crystal	symmetry	theory	electron mean free path at 300 K [nm]
SrGe2	P-3m1	phonons alone in PBEsol, at 300 K	17.3
C49 titanium disilicide	Cmcm	phonons alone in PBEsol, at 300 K	14.6
CsCl-type nickel monosilicide	-	phonons alone in PBEsol, at 300 K	5.7
GaHf2AsTe2	P-4m2	phonons alone in r²SCAN, at 300 K	22.1
Ti2AlC MAX phase	P63/mmc	phonons alone in PBEsol, at 300 K	15.8
TaC	P63/mmc	phonons alone in PBEsol, at 300 K	11.7
Nb2BeBP	P-6m2	phonons alone in PBEsol, at 300 K	13.7
ScCu2Si2	I4/mmm	phonons alone in PBEsol, at 300 K	19.4
KCa2Cu2	P-6m2	phonons alone in PBEsol, at 300 K	26.2
YAgSb2	P4/nmm	phonons alone in PBEsol, at 300 K	11.1
full-Heusler Ni2TiIn	-	phonons alone in r²SCAN, at 300 K	2.2
ScHfZr2	P-6m2	phonons alone in PBEsol, at 300 K	3.7
OsSi	Pm-3m	phonons alone in PBEsol, at 300 K	41.6
CaHg3	P6_3/mmc	phonons alone in PBEsol, at 300 K	6.7
LiLaSb2	P4/nmm	phonons alone in PBEsol, at 300 K	8.4
SrMgIn3	I-4m2	phonons alone in PBEsol, at 300 K	12.4